Formula & Case & Method & Remark & Result \\
\hline
antiferroelectric lead zirconium oxide & silver-on-zirconium substitution, optimal growth conditions for doping, Ag at 0 eV and Zr at -9.04 eV on a chemical-potential scale where the pure elements are 0 & r²SCAN with HSE06 band edges & not checked against measurements & ΔH$_f$ (E$_F$ = E$_{VBM}$ + E$_g$/2) 0.64 eV \\
rock-salt lead(II) selenide & gadolinium-on-lead substitution, using elemental reference phases for the atomic chemical potentials & r²SCAN+rVV10 with HSE06 band edges & the guest's 4f shell is frozen; not checked against measurements & ΔH$_f$ (E$_F$ = E$_{VBM}$ + E$_g$/2) -3.76 eV; energetically most favorable charge state, Fermi level halfway between VBM and CBM 1 e \\